DFT results

Within PET-MAD-S 1.6 (machine-learned potential), W$_2$CSi (P$\bar{6}$m2) is found to have an elastic constant C$_{44}$ of 194.6 GPa, a Poisson's ratio from the Hill-averaged bulk and shear moduli of 0.275, a polycrystalline longitudinal sound velocity of 5.914 km/s, a polycrystalline shear wave velocity of 3.293 km/s and an elastic-constant Debye temperature T$_D$ of 470.4 K.